First-principles data

## triclinic silver dimolybdate
r²SCAN results
bulk modulus B$_{0}$: 61 GPa

## Al1 Co1 Fe1 Ti1 (F$\bar{4}$3m)
r2SCAN+rVV10 results
bulk modulus B$_{0}$: 211 GPa

## Ca2 O3 V1 (P$\bar{3}$m1), (10$\bar{1}$2) surface
r2SCAN+U+rVV10 results
surface energy: 1.1 J/m2

## Hf7 O32 Os1 Zr8 (P1)
HSE results
calculated band gap E$_{g}$: 2.1 eV